DFT results

crystal	symmetry	system	functional	remark	MLIP activation barrier E_a for dissociation of adsorbed H2O at MLIP-optimized geometries [eV]	transition-state energy for H2O dissociation (MLIP energies and geometries) [eV]	H2O dissociation final-state energy E_FS (adjacent fragments, ML potential energies and geometries) [eV]
half-Heusler LiInGe	F-43m	(110) surface	PET-MAD, on structures that it relaxed and DFT didn't	on (110), nearest to Ge and Li	0.63	-0.18	-1.28